DFT results

Within ωB97M-V//ωB97X-D3(BJ), gaseous Mo(NH2O)(acac)2(OH) (acac: acetylacetonate) is found to have a ground-state spin multiplicity (2S+1) of 3.
Within ωB97M-V//ωB97X-D3(BJ), gaseous Mo(HCOO)(acac)2(OH) (acac: acetylacetonate) is found to have a ground-state spin multiplicity (2S+1) of 3.
gaseous Mn(PH2)Cp was studied in ωB97M-V//ωB97X-D3(BJ), where its ground-state spin multiplicity (2S+1) equals 6.
Within ωB97M-V//ωB97X-D3(BJ), gaseous MnCp(CO)2(N2)⁺ (cation of: dicarbonyl(cyclopentadienyl)(dinitrogen)manganese) is found to have a multiplicity of the electronic ground state of 2.
Within ωB97M-V//ωB97X-D3(BJ), gaseous Ir(SiH3)2Cl3 (remark: a species has a lower, rearranged form) is found to have a ground-state spin multiplicity (2S+1) of 1.
gaseous Cr(CO)4(N2)⁻ (anion of: tetracarbonyl(dinitrogen)chromium) was studied in ωB97M-V//ωB97X-D3(BJ), where its multiplicity of the electronic ground state equals 2.
Within ωB97M-V//ωB97X-D3(BJ), gaseous Co(iPr-amd)2⁻ (anion of: bis(N,N'-diisopropylacetamidinato)cobalt) (remark: the ion is at best metastable) is found to have a multiplicity of the electronic ground state of 3.
Within ωB97M-V//ωB97X-D3(BJ), gaseous W(PF3)4⁻ (anion of: tetrakis(trifluorophosphine)tungsten) is found to have a multiplicity of the electronic ground state of 2.